{"formula": "c-BN (100)/tetragonal ZnP2 (001) interface", "xc": "r²SCAN+rVV10", "work of separation [J/m²]": 1.41, "shortest distance across [Å]": 1.66, "interface dipole [eV]": 2.71}
{"formula": "Pm-3m PrHg(111) on Pm-3m TaIr3(111)", "xc": "r²SCAN+rVV10", "work of separation [J/m²]": 3.22, "shortest distance across [Å]": 2.81, "contact potential [eV]": -1.85}
{"formula": "fcc Rh (111)/orthorhombic ScAlO3 (100) interface", "xc": "r²SCAN+rVV10", "remark": "this method failed a lab check: work of separation", "work of separation [J/m²]": 1.67}
{"formula": "hexagonal Ti (0001)/hexagonal Ti2AlC (0001) interface", "xc": "r²SCAN+rVV10", "work of separation [J/m²]": 4.40, "shortest distance across [Å]": 2.69, "contact potential [eV]": -0.14}
{"formula": "zinc-blende BeTe (110)/hexagonal InN (11-20) interface", "xc": "r²SCAN+rVV10", "work of separation [J/m²]": 1.28, "shortest distance across [Å]": 1.55, "interface dipole [eV]": -0.02}
{"formula": "γ-Sr2GeSe4 (100)/orthorhombic GeSe (001) interface", "xc": "r²SCAN+rVV10", "work of separation [J/m²]": 0.47, "shortest distance across [Å]": 2.84, "interface dipole [eV]": -1.14}
{"formula": "Al-ended AlB2 (0001) (aluminium diboride type)–Sn (100) interface", "xc": "r²SCAN+rVV10", "work of separation [J/m²]": 1.13, "work of adhesion (at most twice the metal's surface energy) [J/m²]": 1.13, "contact angle [degrees]": 26, "spacing [Å]": 2.52}
{"formula": "C (111) (diamond structure)–Ca (001) interface", "xc": "r²SCAN+rVV10", "remark": "this method failed its lab check", "work of separation [J/m²]": 1.47, "work of adhesion (at most twice the metal's surface energy) [J/m²]": 1.10, "contact angle [degrees]": 0}
{"formula": "orthorhombic Si2N2O (110)/trigonal La2O2S (0001) interface", "xc": "r²SCAN+rVV10", "work of separation [J/m²]": 2.34, "shortest distance across [Å]": 1.64, "interface dipole [eV]": 2.19}
{"formula": "rhombohedral Sb (0001)/hexagonal Zr (0001) interface", "xc": "r²SCAN+rVV10", "work of separation [J/m²]": 1.74, "shortest distance across [Å]": 2.84, "contact potential [eV]": -0.23}
{"formula": "tetragonal InGaSb2 (100) [zincblende (110)]/rhombohedral CaPtF6 (01-12) interface", "xc": "r²SCAN+rVV10", "work of separation [J/m²]": 0.66, "shortest distance across [Å]": 1.92, "interface dipole [eV]": -0.82}
{"formula": "trigonal La2O3 (01-11)/orthorhombic GeSe (100) interface", "xc": "r²SCAN+rVV10", "work of separation [J/m²]": 0.65, "shortest distance across [Å]": 1.87, "interface dipole [eV]": -1.33}
{"formula": "trigonal MgCl2 (0001)/orthorhombic PbO (100) interface", "xc": "r²SCAN+rVV10", "work of separation [J/m²]": 0.19, "shortest distance across [Å]": 3.71, "interface dipole [eV]": -0.10}
{"formula": "fcc Co (111)/monoclinic In2Ge2O7 (010) interface", "xc": "r²SCAN+rVV10", "remark": "this method failed a lab check: work of separation", "work of separation [J/m²]": 1.81}
{"formula": "Sc-ended ScB2 (0001) (aluminium diboride type)–In (101) interface", "xc": "r²SCAN+rVV10", "work of separation [J/m²]": 2.33, "work of adhesion (at most twice the metal's surface energy) [J/m²]": 1.03, "contact angle [degrees]": 0, "spacing [Å]": 2.53}
{"formula": "Fd-3m YPt2(110) on Pm-3m TbHg(110)", "xc": "r²SCAN+rVV10", "work of separation [J/m²]": 3.14, "shortest distance across [Å]": 2.72, "contact potential [eV]": 0.85}
{"formula": "Pbcm CaNb2O4(010) on R-3m LiCoO2(0001)", "xc": "r²SCAN+rVV10", "work of separation [J/m²]": 2.62, "shortest distance across [Å]": 2.03, "interface dipole [eV]": 0.78}
{"formula": "Pmmn TaNi3(010) on Im-3m Mo(110)", "xc": "r²SCAN+rVV10", "work of separation [J/m²]": 5.12, "shortest distance across [Å]": 2.30, "contact potential [eV]": 0.08}
{"formula": "hexagonal SrP (10-10)/orthorhombic LiC (101) interface", "xc": "r²SCAN+rVV10", "work of separation [J/m²]": 0.82, "shortest distance across [Å]": 2.51, "interface dipole [eV]": 0.28}
{"formula": "WSi2 (110) (molybdenum disilicide type)–Sb (0001) interface", "xc": "r²SCAN+rVV10", "work of separation [J/m²]": 1.51, "contact angle [degrees]": 0, "spacing [Å]": 2.42}
{"formula": "cubic PbS (110)/trigonal SiO2 (01-11) interface", "xc": "r²SCAN+rVV10", "work of separation [J/m²]": 0.33, "shortest distance across [Å]": 2.09, "interface dipole [eV]": -0.63}
{"formula": "P63mc ZnO(11-20) on Pnma LaYO3(110)", "xc": "r²SCAN+rVV10", "work of separation [J/m²]": 1.62, "shortest distance across [Å]": 1.91, "interface dipole [eV]": 1.84}
{"formula": "monoclinic TiS3 (001)/eulytite-type Bi4Ge3O12 (100) interface", "xc": "r²SCAN+rVV10", "work of separation [J/m²]": 0.03, "shortest distance across [Å]": 1.60, "interface dipole [eV]": 0.21}
{"formula": "orthorhombic GeS (100)/monoclinic CaTiSiO5 (100) interface", "xc": "r²SCAN+rVV10", "work of separation [J/m²]": 0.45, "shortest distance across [Å]": 2.16, "interface dipole [eV]": 0.50}
{"formula": "cubic YMg (111)/trigonal Mg4Ta2O9 (0001) interface", "xc": "r²SCAN+rVV10", "remark": "this method failed a lab check: work of separation", "work of separation [J/m²]": 2.37}
{"formula": "monoclinic MoO2 (10-1)/rhombohedral Sb2Te3 (0001) interface", "xc": "r²SCAN+rVV10", "remark": "this method failed a lab check: work of separation", "work of separation [J/m²]": 0.24}
{"formula": "cubic KHgF3 (110)/X1-La2SiO5 (010) interface", "xc": "r²SCAN+rVV10", "work of separation [J/m²]": 1.14, "shortest distance across [Å]": 2.05, "interface dipole [eV]": 0.41}
{"formula": "cubic PtAl (110)/orthorhombic PtGe2 (110) interface", "xc": "r²SCAN+rVV10", "work of separation [J/m²]": 2.40, "shortest distance across [Å]": 2.41, "contact potential [eV]": 0.35}
{"formula": "cubic TmAu (110)/tetragonal Ta5Si3 (110) interface", "xc": "r²SCAN+rVV10", "work of separation [J/m²]": 3.21, "shortest distance across [Å]": 2.87, "contact potential [eV]": -0.57}
{"formula": "trigonal TiTe2 (0001)/tetragonal Ba3SiO5 (112) interface", "xc": "r²SCAN+rVV10", "remark": "this method failed a lab check: work of separation", "work of separation [J/m²]": 0.38}
{"formula": "cubic GaSb (100)/trigonal SnS2 (0001) interface", "xc": "r²SCAN+rVV10", "work of separation [J/m²]": 0.29, "shortest distance across [Å]": 2.48, "interface dipole [eV]": -0.66}
{"formula": "antifluorite Rh2P (100)/tetragonal VNi3 (001) interface", "xc": "r²SCAN+rVV10", "work of separation [J/m²]": 5.72, "shortest distance across [Å]": 2.40, "contact potential [eV]": -0.10}